DFT results

[transition-state theory on rev-vdW-DF2//r2SCAN+rVV10] bare Cu(111) slab, reaction Ru(EtCp)(dmpd) → Ru(dmpd)* + EtCp* (Ru(EtCp)(dmpd) = (2,4-dimethylpentadienyl)(ethylcyclopentadienyl)ruthenium) at a full inhibitor layer of butanethiol (bound by BuSH → C4H9S* + ½ H2; 6.1 per nm²), less one molecule per cell,, at a gas pressure of 10 Pa, in a 1.48 nm² simulation cell (remark: not checked against measurements; a surface atom is drawn up, over an unknown barrier; from a constrained structure, not a true saddle; its electronic state is in doubt; the final products' energy is unknown; with estimated vibrations): common logarithm of the net per-site reaction rate in s⁻¹ at 150 °C, competition from other reactions ignored = -46.5, common logarithm of the net per-site reaction rate in s⁻¹ at 250 °C, competition from other reactions ignored = -37.9, common logarithm of the net per-site reaction rate in s⁻¹ at 350 °C, competition from other reactions ignored = -32.0
[transition-state theory on r2SCAN+rVV10] amorphous MoO₃ with an OH density of 4.1 nm⁻², as a model of native Mo oxide, reaction [C4H12NSi]* + Ru(tmm)(CO)3 → [C4H12NSi]Ru(tmm)(CO)2* + CO (Ru(tmm)(CO)3 = tricarbonyl(trimethylenemethane)ruthenium) at a full inhibitor layer of bis(dimethylamino)dimethylsilane (bound by SiMe2(NMe2)2 + H* → SiC4H12N* + C2H7N; 2.0 per nm²), less one molecule per cell,, at a gas pressure of 10 Pa, in a 1.46 nm² simulation cell (remark: not checked against measurements; from a constrained structure, not a true saddle; its electronic state is in doubt; one patch of a glass that a learned potential made; with estimated vibrations): common logarithm of the net per-site reaction rate in s⁻¹ at 150 °C, competition from other reactions ignored = -11.3, common logarithm of the net per-site reaction rate in s⁻¹ at 250 °C, competition from other reactions ignored = -9.4, common logarithm of the net per-site reaction rate in s⁻¹ at 350 °C, competition from other reactions ignored = -8.1
[transition-state theory on rev-vdW-DF2//r2SCAN+rVV10] Cl-terminated α-cristobalite SiO₂(101) (4.9 Cl/nm²), reaction Cl* + Hf(NEtMe)4 → NEtMe* + HfCl(NEtMe)3 (Hf(NEtMe)4 = tetrakis(ethylmethylamido)hafnium), at a gas pressure of 10 Pa, in a 1.63 nm² simulation cell (remark: this method missed its lab check on sticking probabilities; a lower path may exist): common logarithm of the net per-site reaction rate in s⁻¹ at 150 °C, competition from other reactions ignored = -9.9, common logarithm of the net per-site reaction rate in s⁻¹ at 250 °C, competition from other reactions ignored = -8.9, common logarithm of the net per-site reaction rate in s⁻¹ at 350 °C, competition from other reactions ignored = -8.2, common logarithm of the net per-site reaction rate in s⁻¹ at 450 °C, competition from other reactions ignored = -7.7
[transition-state theory on HSE06-D3(BJ)//r2SCAN+rVV10] Si₀.₅Ge₀.₅(100) with Si–Ge dimers each carrying OH on the Si and H on the Ge, the OH alternating sides along the row, reaction O-H* + MoCl5 → O-MoCl4* + HCl at a full inhibitor layer of (dimethylamino)trimethylsilane (bound by SiMe3(NMe2) + H* → SiC3H9* + C2H7N; 3.3 per nm²), less one molecule per cell,, at a gas pressure of 10 Pa, in a 1.22 nm² simulation cell (remark: not checked against measurements; an electron may have moved between the precursor and the surface; its electronic state is in doubt; one random arrangement of the alloy; with estimated vibrations): common logarithm of the net per-site reaction rate in s⁻¹ at 250 °C, competition from other reactions ignored = 1.3, common logarithm of the net per-site reaction rate in s⁻¹ at 400 °C, competition from other reactions ignored = 0.8, common logarithm of the net per-site reaction rate in s⁻¹ at 550 °C, competition from other reactions ignored = 0.5
[transition-state theory on HSE06-D3(BJ)//r2SCAN+rVV10] OH-terminated amorphous Al₂O₃ (7.2 OH per nm²) carrying O-Ru(C₅H₅)* formed via O-H* + RuCp2 → O-Ru(C₅H₅)* + CpH, reaction Ru(C5H5)* + H2 → RuH* + CpH, at a gas pressure of 10 Pa, in a 1.11 nm² simulation cell (remark: not checked against measurements; a bond of the adsorbed molecule is much longer than in the gas; a lower path may exist; its electronic state is in doubt; one patch of a glass that a learned potential made; the product can fall back, so it assumes a further step that takes 1 s; the slab has a lower form; with estimated vibrations): common logarithm of the net per-site reaction rate in s⁻¹ at 150 °C, competition from other reactions ignored = -15.7, common logarithm of the net per-site reaction rate in s⁻¹ at 250 °C, competition from other reactions ignored = -14.9, common logarithm of the net per-site reaction rate in s⁻¹ at 350 °C, competition from other reactions ignored = -14.4, common logarithm of the net per-site reaction rate in s⁻¹ at 450 °C, competition from other reactions ignored = -14.0
[transition-state theory on r2SCAN+rVV10] bare Ru(0001) slab, reaction [C6H9]* + RuO4 → [C6H9]O2RuO2* at a full inhibitor layer of 1-hexyne (bound by BuCCH → C6H9* + ½ H2; 6.3 per nm²), less one molecule per cell,, at a gas pressure of 10 Pa, in a 1.57 nm² simulation cell (remark: not checked against measurements; from a constrained structure, not a true saddle; the adsorbed precursor is ionized, so this holds only at about one per cell; the rate leaves out the wait in a deeper state, so may be far too fast; the top may be a constrained point on the way into the layer; with estimated vibrations): common logarithm of the net per-site reaction rate in s⁻¹ at 150 °C, competition from other reactions ignored = 4.3, common logarithm of the net per-site reaction rate in s⁻¹ at 250 °C, competition from other reactions ignored = 4.2, common logarithm of the net per-site reaction rate in s⁻¹ at 350 °C, competition from other reactions ignored = 4.1
[transition-state theory on HSE06-D3(BJ)//r2SCAN+rVV10] non-crystalline HfO₂ with 6.7 surface OH groups per square nanometer, reaction [C4H7O2]* + HfCl4 → Cl* + [C4H7O2]HfCl3* at a full inhibitor layer of butanoic acid (bound by nPrCOOH + OH* → C4H7O2* + H2O; 5.0 per nm²), at a gas pressure of 10 Pa, in a 1.19 nm² simulation cell (remark: not checked against measurements; a higher saddle may lie on the way; an unconfirmed saddle; in the adsorbed product the ligand only bridges to the surface; one patch of a glass that a learned potential made; the product can fall back, so it assumes a further step that takes 1 s; with estimated vibrations): common logarithm of the net per-site reaction rate in s⁻¹ at 150 °C, competition from other reactions ignored = -11.7, common logarithm of the net per-site reaction rate in s⁻¹ at 250 °C, competition from other reactions ignored = -12.0, common logarithm of the net per-site reaction rate in s⁻¹ at 350 °C, competition from other reactions ignored = -12.2
[transition-state theory on r2SCAN+rVV10] model of the native oxide film on cobalt, wurtzite CoO(0001) with bridging OH at a surface density of 5.7 nm⁻², reaction Ru(tmm)(CO)3 → C7H5O3Ru* + H* (by C-H scission, and then H2O leaves to the gas; Ru(tmm)(CO)3 = tricarbonyl(trimethylenemethane)ruthenium) at a full inhibitor layer of aniline (bound by aniline + OH* → C6H6N* + H2O; 3.6 per nm²), at a gas pressure of 10 Pa, in a 1.40 nm² simulation cell (remark: not checked against measurements; an upper limit; assumes that the by-product leaves freely; from a constrained structure, not a true saddle; other bonds change too; the final products' energy is unknown; the product isn't quite the equation's; with estimated vibrations): common logarithm of the net per-site reaction rate in s⁻¹ at 150 °C, competition from other reactions ignored = -15.1, common logarithm of the net per-site reaction rate in s⁻¹ at 250 °C, competition from other reactions ignored = -12.4, common logarithm of the net per-site reaction rate in s⁻¹ at 350 °C, competition from other reactions ignored = -10.5
[transition-state theory on HSE06-D3(BJ)//r2SCAN+rVV10] amorphous Si₃N₄ with 4.3 NH₂ and 4.3 NH per 100 Å² of surface, reaction N-[C6H12BO2]* + HfCl4 → N-HfCl3* + [C6H12BO2]Cl at a full inhibitor layer of pinacolborane (bound by HBpin + H* → BC6H12O2* + H2; 1.7 per nm²), at a gas pressure of 10 Pa, in a 1.16 nm² simulation cell (remark: not checked against measurements; an unconfirmed saddle; its edge-sharing tetrahedra may be unusually reactive; one patch of a glass that a learned potential made; the slab has a lower form; with estimated vibrations): common logarithm of the net per-site reaction rate in s⁻¹ at 150 °C, competition from other reactions ignored = -8.4, common logarithm of the net per-site reaction rate in s⁻¹ at 250 °C, competition from other reactions ignored = -4.3, common logarithm of the net per-site reaction rate in s⁻¹ at 350 °C, competition from other reactions ignored = -1.5
[transition-state theory on rev-vdW-DF2//r2SCAN+rVV10] bare W(110), reaction Hf(NMe2)4 → C8H23HfN4* + H* (by C-H scission; Hf(NMe2)4 = tetrakis(dimethylamido)hafnium) at a full inhibitor layer of tris(dimethylamino)(methyl)silane (bound by SiMe(NMe2)3 → SiC5H15N2* + C2H6N*; 1.3 per nm²), less one molecule per cell,, 1.48 nm² cell, gas at 10 Pa (remark: not checked against measurements; with estimated vibrations): common logarithm of the net per-site reaction rate in s⁻¹ at 150 °C, competition from other reactions ignored = 4.1, common logarithm of the net per-site reaction rate in s⁻¹ at 250 °C, competition from other reactions ignored = 4.1, common logarithm of the net per-site reaction rate in s⁻¹ at 350 °C, competition from other reactions ignored = 4.0
[transition-state theory on optB88-vdW//r2SCAN+rVV10] bare Pt(111) slab, reaction Ru(tmm)(CO)3 → C7H5O3Ru* + H* (by C-H scission; Ru(tmm)(CO)3 = tricarbonyl(trimethylenemethane)ruthenium) at a full inhibitor layer of acetic acid (bound by AcOH → C2H3O2* + ½ H2; 7.2 per nm²), at a gas pressure of 10 Pa, in a 1.67 nm² simulation cell (remark: not checked against measurements; a structure isn't fully relaxed; an inhibitor lifts off the surface, over an unknown barrier; from a constrained structure, not a true saddle; includes a rearrangement of the surface; other bonds change too; the final products' energy is unknown; the inhibitors move aside, over an unknown barrier; with estimated vibrations): common logarithm of the net per-site reaction rate in s⁻¹ at 150 °C, competition from other reactions ignored = -42.7, common logarithm of the net per-site reaction rate in s⁻¹ at 250 °C, competition from other reactions ignored = -34.9, common logarithm of the net per-site reaction rate in s⁻¹ at 350 °C, competition from other reactions ignored = -29.6
[transition-state theory on HSE06-D3(BJ)//r2SCAN+rVV10] AlN(0001), with NH2 on three in four of the top Al atoms and NH3 on the rest, carrying the product of N-H* + MoOCl4 → N-MoOCl3* + HCl, reaction MoOCl3* + H2 → MoHCl3(OH)*, 1.00 nm² cell, gas at 10 Pa (remark: not checked against measurements; the polar slab has an unscreened field; the precursor's own reaction is doubtful; the product can fall back, so it assumes a further step that takes 1 s; with estimated vibrations): common logarithm of the net per-site reaction rate in s⁻¹ at 150 °C, competition from other reactions ignored = -20.8, common logarithm of the net per-site reaction rate in s⁻¹ at 250 °C, competition from other reactions ignored = -16.2, common logarithm of the net per-site reaction rate in s⁻¹ at 350 °C, competition from other reactions ignored = -13.8, common logarithm of the net per-site reaction rate in s⁻¹ at 450 °C, competition from other reactions ignored = -13.4